## LaPtNAs (space group P4/nmm)
BEEF-vdW results
density of states within about 0.2 eV of the Fermi level: 0.458 states/eV per atom

## tetragonal YAuCuSi2 (space group I-4m2, no. 119)
LDA results
volume: 16.3 Å³ per atom

## tetragonal Mg3BN3 (space group P4/mmm, no. 123), -3% biaxial strain in the (001) plane
N12-SX results
calculated band gap: 1.76 eV

## rhombohedral ordered In1.5Al2.5P3Bi (space group R3m, no. 160)
r2SCAN results
volume: 25.0 Å³ per atom